Computed values

We ran PBEsol on CuPt-ordered In2PAs (R3m) (+1% biaxial strain in the (0001) plane) and found that its mean atomic volume is 27.0 Å³/atom. We ran PBEsol on Sn5Ge11 (Pmm2) (-0.75% biaxial strain in the (010) plane) and found that its mean atomic volume is 26.1 Å³/atom.